{"compound": "monoclinic HfO2", "space_group": "P21/c", "system": "La on Hf's site next to W on Hf's site, charge -2, spin 3/2, about C1 symmetry, nucleus: O with 1 Hf at 2.02 Å, 1 W at 2.03 Å and 1 La at 2.24 Å, 2.03 Å from the atom with the most spin", "method": "HSE06", "isotropic hyperfine parameter a for ¹⁷O [MHz]": 1.68, "anisotropic part b of the ¹⁷O hyperfine interaction (A∥ = a_iso + 2b) [MHz]": 1.80, "electric quadrupole interaction constant eQV_zz/h of O-17 [MHz]": -2.85, "asymmetry parameter η": 0.60, "Voronoi atomic spin population ρ [electrons]": 0.105, "s-orbital spin population in the atom's PAW sphere [electrons]": -0.001}
{"compound": "hydroxylated (0001) surface of hexagonal La2O3 with 10.0 OH groups per nm²", "system": "Zr atom (in C6H17N2OZr; bonded to 2 N and O, and to 2 O of the surface) of the adsorbed product of the step O-Zr(NEtMe)3* + H2O → O-Zr(NEtMe)2(OH)* + HNEtMe (earlier: Zr(NEtMe)4 binds at O-H and loses NEtMe as HNEtMe), coverage = 0.83/nm2", "method": "HSE06 ΔSCF on r2SCAN+rVV10 geometries", "remark": "its lab check passed, but had no case like this; one of several forms of this termination; the surface is metastable, as it has a lower form; its calibration, in a metal, may not carry over; the product may have lower forms; a little less sure, as it converged slowly; less sure for a transition metal in a compound", "BE(Zr 3d5/2) relative to E_vac of the surface prior to adsorption (single-line experimental calibration) [eV]": 184.44}
{"compound": "Al3Ru2", "space_group": "I4/mmm, no. 139", "system": "vacancy-mediated Zn diffusion, replacing aluminum, with an aluminum-site vacancy as its partner", "method": "optB86b-vdW on r2SCAN geometries", "remark": "not checked against measurements", "impurity–vacancy binding energy (positive if attractive) [eV]": -0.01}
{"compound": "Rh(111) (clean surface)", "system": "Si atom (bonded to O and 3 C) of intact adsorbed SiMe3(OH), coverage = 1.01/nm2", "method": "PBEsol ΔSCF on r2SCAN+rVV10 geometries", "remark": "not checked against measurements; the hole is probably overscreened in this small cell", "core-level Si 2p3/2 binding-energy shift (relative to Si bonded to O and 3 C in gaseous SiMe3(OH), after adding the adsorbate-free surface's work function) [eV]": -0.25}
{"compound": "a-In-Ga-O (cation ratio In:Ga = 2:1)", "system": "H atom (neighbours In at 1.75 Å (which has 6 O); nearest O at 2.49 and 2.55 Å) at interstitial H (charge -1; as H on metal; nearest metals In at 1.7 Å, Ga at 2.6 Å, In at 2.8 Å, In at 3.0 Å and In at 3.4 Å)", "method": "r2SCAN", "remark": "such values missed their lab check, which had only other elements; a learned potential made the glass; usually not the lowest form at this charge; includes a lasting rearrangement of the glass", "C_Q (e²qQ/h) of ²H [MHz]": 0.059, "electric field gradient asymmetry parameter": 0.06}
{"compound": "ZnTe", "space_group": "F-43m", "system": "Cl on Te's site next to P on Te's site, charge 0, Cs symmetry, local vibrational mode: the highest of 9, mainly a stretch of Zn-P", "method": "PBEsol at r2SCAN's lattice", "harmonic mode frequency ω (64-site supercell, Brillouin zone sampled at one point) [cm^-1]": 363}
{"compound": "interstitial O near the HfSiO4/Si(001) interface", "system": "0.8 Å into the amorphous HfSiO4 from interface 2, the lower (001) face of Si against HfSiO4, bonded to 2 Hf at charge 0, bonded to 1 Hf + 1 Si at charge -2", "method": "HISS", "remark": "one site in one model; includes a wider rearrangement of the stack; the defect moves or rebonds away from this site; its depth differs with its charge; the same calculation in HSE06 missed its lab check", "defect level (0/-2) above E_V of silicon [eV]": 0.83}
{"compound": "reaction SiH2I2* → SiH2I* + I* on Si-terminated PtSi(011) (axes b < a < c) precovered with 6.3 I per nm²", "system": "cell cross-section 1.58 nm^2", "method": "rev-vdW-DF2", "remark": "this method missed its lab check on clean surfaces' barriers; the barrier may be too high, as the path starts above the reactants' lowest state; the layer rearranges into a higher form than its reference, and a lower one may exist; it binds differently on the clean surface", "transition-state energy relative to that on the clean surface, both referenced to the gas phase [eV]": 1.65}
{"compound": "aqueous conversion of [Mn(H2PO4)2(H2O)4] (octahedral, sextet, ligand bound by 2 phosphoryl O, protonated at phosphoryl O ×4) to [Mn(H2PO4)2(H2O)3] (trigonal bipyramidal, sextet, ligand bound by 2 phosphoryl O, protonated at phosphoryl O ×4)", "system": "balanced by liquid water; ligand, in any protonation state: phosphate", "method": "LC-ωPBE-D3(BJ)/SMD//B3LYP-D4 with no outer waters", "remark": "not checked against measurements", "standard free energy change ΔG° at 25 °C [kJ mol⁻¹]": 12.7}
{"compound": "an N dangling bond (backed by two Si) with O in place of the N near the interface of Si2N2O on Si(001)", "system": "0.4 Å into the amorphous Si2N2O from interface 1", "method": "HSE06", "remark": "one site in one model; not checked against measurements", "passivation energy relative to molecular O2 and N2, E_F at Si mid-gap, negative when exothermic [eV]": -3.19}
{"compound": "bare tetragonal SrTiO3(001), SrO-ended", "system": "ordered monolayer of the carboxylic acid C11H5F17O2 (R-COOH → RCOO* + H*, R = 1H,1H,2H,2H-perfluorodecyl, H* on a surface anion), coverage 2.2 molecules nm⁻², 2 per surface cell", "method": "BEEF-vdW on rev-vdW-DF2 geometries", "remark": "not checked against measurements", "reaction energy per molecule relative to the uncoated surface and gas-phase molecules (negative = favorable) [eV]": -3.05}
{"compound": "interstitial C at the coincidence interface of Al-terminated θ-CuAl2(001) with TiN(001)", "system": "one solute atom per 0.72 nm², matched at 1:4 surface cells, rotated by 0°, TiN strained by 0.3% and 0.3%", "method": "r2SCAN", "remark": "this method missed its lab check; an idealized interface, with no sites tried inside the TiN", "solute-induced change in the work of separation per solute atom in the Rice-Wang model, solute on the CuAl2 side after fracture (negative = embrittling) [eV]": 0.07, "W_sep(segregated) − W_sep(clean) per unit area, solute on the CuAl2 fracture surface [J/m2]": 0.02}
{"compound": "ScN", "space_group": "Fm-3m, no. 225", "system": "pure shear stress on the (001) plane in the [110] direction", "method": "r2SCAN", "remark": "past the first instability in r2SCAN", "E_strain at shear strain γ = 21% [meV/atom]": 254.1, "E_strain at shear strain γ = 24.5% [meV/atom]": 329.7, "E_strain at shear strain γ = 28% [meV/atom]": 405.3, "E_strain at shear strain γ = 31.5% [meV/atom]": 477.2}
{"compound": "M-phase (P21/c) HfO2 (001) film with 6 layers of metal ions and vacuum on both sides", "system": "1 Y_Hf and 1 H_i in a bare 2×1 cell of 53 Å², dopants in the first subsurface cation layer", "method": "r2SCAN+rVV10", "remark": "not checked against measurements; includes a move of the H to the surface", "mean bond-vector displacement upon doping in cation plane 1 from the face nearest the dopants [Å]": 0.18, "mean bond-vector displacement upon doping in cation plane 2 from the face nearest the dopants [Å]": 0.12, "mean bond-vector displacement upon doping in cation plane 3 from the face nearest the dopants [Å]": 0.05, "mean bond-vector displacement upon doping in cation plane 4 from the face nearest the dopants [Å]": 0.01, "mean bond-vector displacement upon doping in cation plane 5 from the face nearest the dopants [Å]": 0.00, "mean bond-vector displacement upon doping in cation plane 6 from the face nearest the dopants [Å]": 0.00}
{"compound": "the gas-phase oxidative addition TaHCp2 + CH4 → TaH2(CH3)Cp2", "method": "ωB97X-D3(BJ)", "Δ‡S at 298 K and 1 bar (singlet PES, referenced to separated reactants) [J/(mol K)]": -159.1, "ΔZPVE from the separated reactants to the singlet TS [kJ mol⁻¹]": 3.7}
{"compound": "Cl substituting for Si at the coincidence interface of B20 CoSi(001) with TiN(001)", "system": "substituting for Si 0.9 Å from the interface plane, one solute atom per 0.77 nm², matched at 4:9 surface cells, rotated by 0°, TiN strained by -2.4% and -2.4%", "method": "r2SCAN", "remark": "not checked against measurements; an idealized interface, with no sites tried inside the TiN; r2SCAN probably overstates its magnetism; the host has moments that may be an artifact; the interface was relaxed in a higher electronic state; the solute relaxes over 1 Å off that site", "segregation energy relative to a substitutional site in bulk CoSi (negative = favorable segregation) [eV]": -2.93}
{"compound": "cubic Y2O3", "space_group": "Ia-3", "system": "Cu on Y's site, charge +1, spin 1/2, on the Y site with 6 O at a mean 2.28 Å, about C1 symmetry, nucleus: O with 1 Cu at 1.90 Å and 3 Y at 2.29 to 2.41 Å, 3.09 Å from the atom with the most spin", "method": "PBEsol on HSE06 geometries", "isotropic hyperfine parameter a for ¹⁷O [MHz]": -1.17, "anisotropic part b of the ¹⁷O hyperfine interaction (A∥ = a_iso + 2b) [MHz]": -3.71, "electric quadrupole interaction constant eQV_zz/h of O-17 [MHz]": -6.82, "Voronoi atomic spin population ρ [electrons]": 0.022}
{"compound": "otherwise clean GaN(10-10)", "system": "reaction OH* + H* → O* + H2(g) (elimination from an adsorbed fragment; the group's H leaves with the other site's H, and its O atom bonds to that site) at two bonded surface atoms (Ga-OH and N-H), 1.32 nm² cell", "method": "transition-state theory on HSE06-D3(BJ)//r2SCAN+rVV10", "remark": "not checked against measurements", "lg(k/s⁻¹) at 700 °C": -11.7, "lg(k/s⁻¹) at 900 °C": -7.6, "lg(k/s⁻¹) at 1100 °C": -4.6}
{"compound": "a-In-Ga-O (cation ratio In:Ga = 3:1)", "system": "In atom (with a share of the trapped electrons; neighbours O at 2.06, 2.08, 2.20 and 2.24 Å; nearest metal In at 3.01 Å; 1.96 Å from the defect) at an O vacancy (charge 0; the missing O was bonded to 3 In and 1 Ga; nearest metals In at 1.7 Å, In at 2.0 Å, Ga at 2.4 Å, In at 2.7 Å and In at 3.6 Å)", "method": "HSE06 on r2SCAN geometries", "remark": "such values missed their lab check, which had only other elements; a learned potential made the glass; the sign means little, as η is near 1", "¹¹⁵In nuclear quadrupole coupling constant (C_Q) [MHz]": 207, "electric field gradient asymmetry parameter": 0.88}
{"compound": "Al2Pt", "space_group": "Fm-3m, no. 225", "system": "fluorite-type structure, at 2 GPa hydrostatic tension, shear on (001) along [110] with other stresses relaxed, stress and strain relative to the dilated state", "method": "PBEsol", "τ_true(γ = 1.4%) [GPa]": 0.68, "τ_true(γ = 3.5%) [GPa]": 1.59, "τ_true(γ = 7%) [GPa]": 3.20, "τ_true(γ = 10.5%) [GPa]": 4.68}
{"compound": "Si0.5Ge0.5(100)-(2×1), with one H on each dimer atom", "system": "band of the symmetric N-C stretch of CH3 bonded to N (3 modes per cell) at the reacting site after the step Si-H* + Hf(NMe2)4 → Si-Hf(NMe2)3* + HNMe2, 1.2 nm² cell", "method": "r2SCAN+rVV10", "remark": "one random arrangement of the alloy; the product may have lower forms", "average length of the bonds undergoing the stretching vibration [Å]": 1.450, "bond-parallel Cartesian force constant k_∥ between the two bonded atoms [eV/Å²]": 20.2, "fraction of the band's vibrational character from the assigned motion [%]": 76}
{"compound": "reaction SiH3CH3* → CH3* + SiH3* on Co/Si-terminated CoSi(100) precovered with 3.2 Me-amd per nm²", "system": "1.56 nm² cell, Me-amd: N,N'-dimethylacetamidinate", "method": "RPBE//rev-vdW-DF2", "remark": "not checked against measurements; it may split as it lands; the layer has a lower arrangement that the search missed", "ΔE_rxn (species adsorbed separately) [eV]": 0.22}
{"compound": "initially bare Si(100), with buckled dimers (p(2×2)), after adsorbing 3.4 N per nm²", "system": "1.18 nm² cell", "method": "rev-vdW-DF2//r2SCAN+rVV10", "remark": "a rebuilt layer, which a real surface needn't reach; r2SCAN+rVV10 missed its lab check on level shifts", "ΔE_vac vs. the unmodified surface (referenced to the potential deep in the slab) [eV]": -0.13}
{"compound": "2-atom Fe cluster on the bare MgO(100) surface", "system": "most stable configuration found, no reaction with the surface", "method": "PBEsol", "remark": "the same calculation in r2SCAN+rVV10 missed its lab check", "per-atom dissociation energy of the supported cluster into isolated adatoms [eV]": 0.90, "adatom detachment energy (one atom, final state an isolated adatom) [eV]": 1.79, "energy per atom relative to the bulk metal [eV]": 3.09, "E_bind per atom, free-atom reference (positive = stable) [eV]": 2.57}